DFT results

amorphous indium gallium oxide with an atomic In:Ga ratio of 1:1, In atom (bonded to 5 O; 3.36 Å from the defect) at an O vacancy (charge 0; the missing O was bonded to 3 Ga; nearest metals Ga at 1.5 Å, Ga at 1.6 Å, Ga at 2.4 Å, In at 3.4 Å and Ga at 3.4 Å) by r2SCAN (remark: such values missed their lab check, which had only other elements; a learned potential made the glass) → C_Q(¹¹⁵In) 267 MHz, quadrupolar asymmetry parameter η$_{Q}$ 0.50
amorphous indium zinc oxide with an atomic In:Zn ratio of 5:1, In atom (bonded to 4 O; to 5 O without the defect; 3.29 Å from the defect) at an O vacancy (charge +2; the missing O was bonded to 2 In and 1 Zn; nearest metals Zn at 2.3 Å, In at 2.5 Å, In at 2.9 Å, Zn at 3.2 Å and In at 3.2 Å) by LAK on r2SCAN geometries (remark: such values missed their lab check, which had only other elements; a learned potential made the glass) → C_Q(¹¹⁵In) -212 MHz
amorphous In-Ga-Zn-O (In:Ga:Zn = 2:3:1), In atom (bonded to 5 O; to 6 O without the defect; 2.36 Å from the defect) at an O vacancy (charge +2; the missing O was bonded to 4 In; nearest metals In at 2.0 Å, In at 2.3 Å, In at 2.3 Å, In at 2.4 Å and Ga at 3.8 Å) by HSE06 on r2SCAN geometries (remark: such values missed their lab check, which had only other elements; a learned potential made the glass; includes a lasting rearrangement of the glass) → C_Q(¹¹⁵In) -201 MHz
amorphous In-Ga-Zn oxide (In:Ga:Zn = 10:1:1), In atom (with a share of the trapped electrons; neighbours O at 2.18, 2.19 and 2.29 Å; H at 1.86 Å; nearest metal Ga at 2.76 Å; 1.4 Å from the defect) at an O vacancy with one H 2.5 Å away (charge -1; as H on metal; the missing O was bonded to 2 In and 1 Ga; the metals nearest to the vacant site are In at 1.4 Å, Ga at 1.6 Å, In at 2.2 Å, In at 3.2 Å and In at 3.5 Å) by r2SCAN (remark: such values missed their lab check, which had only other elements; a learned potential made the glass; metals trap two of the electrons, and in HSE06 such forms are almost never as stable as charge +1) → C_Q(¹¹⁵In) 192 MHz, quadrupolar asymmetry parameter η$_{Q}$ 0.24
amorphous In2O3, In atom (bonded to 5 O; 3.96 Å from the defect) at an O vacancy (charge +2; the missing O was bonded to 4 In; nearest metals In at 2.1 Å, In at 2.1 Å, In at 2.6 Å, In at 3.0 Å and In at 3.5 Å) by r2SCAN (remark: such values missed their lab check, which had only other elements; a learned potential made the glass) → C_Q(¹¹⁵In) -131 MHz, quadrupolar asymmetry parameter η$_{Q}$ 0.28
amorphous indium zinc oxide with an atomic In:Zn ratio of 1:1, In atom (bonded to 6 O at 2.10 to 2.22 Å), defect-free, quenched sample 7 by LAK on r2SCAN geometries (remark: such values missed their lab check, which had only other elements; a learned potential made the glass) → C_Q(¹¹⁵In) 103 MHz
amorphous In-Ga oxide (In:Ga = 1:5), In atom (bonded to 5 O at 2.05 to 2.19 Å), defect-free, quenched sample 5 by LAK on r2SCAN geometries (remark: such values missed their lab check, which had only other elements; a learned potential made the glass) → C_Q(¹¹⁵In) 135 MHz
amorphous In-Ga-Zn-O (In:Ga:Zn = 2:1:1), In atom (bonded to 7 O; 2.95 Å from the defect) at interstitial H (charge -1; as a hydroxyl; nearest metals Ga at 2.2 Å, Zn at 2.3 Å, In at 2.4 Å, In at 3.0 Å and In at 3.0 Å) by LAK on r2SCAN geometries (remark: such values missed their lab check, which had only other elements; a learned potential made the glass; it may ionize in a larger cell; metals trap two of the electrons, and in HSE06 such forms are almost never as stable as charge +1) → C_Q(¹¹⁵In) -318 MHz